Calculated properties

r²SCAN + T-matrix and Boltzmann transport predicts that Na_i in beta-SiC (q = +1, no scattering by free electrons or holes) (remark: this method missed its lab check on dopants that give free carriers; the defect's scattering is probably a little low; may not be converged in the phonon mesh) has a κ_L at 300 K with 1 × 10¹⁷ defects/cm³ of 504 W/m·K, a lattice thermal conductivity at 300 K for a defect concentration of 1 × 10¹⁸ cm⁻³ of 497 W/m·K, a lattice heat conductivity for 1 × 10¹⁹ defects per cubic centimeter at 300 K of 440 W/m·K, a κ_L at 300 K with 1 × 10²⁰ defects/cm³ of 277 W/m·K and a κ_ph (T = 300 K, n_def = 1 × 10²¹ cm⁻³) of 131 W/m·K.